DFT results

We ran LDA on a neutral In vacancy (site 1 of 2) in ordered In₀.₅Ga₀.₅P (space group P3m1) (pure-element reservoirs, 32-atom supercell) and found that its formation energy E_f is 3.66 eV.